Simulation summary

## HfMg2O4 (space group Fd-3m), N_O defect, dopant: N, 3.12%
HSE06 results
total magnetization of the cell: 1 Bohr magnetons
max. atomic spin moment m_s: 0.634 Bohr magnetons

## Sn4AuCo(10-10) (space group R-3m), 7.7 Å thick
HSE06 results
average DOS within approximately ±0.2 eV of the Fermi level: 0.435 states/eV per atom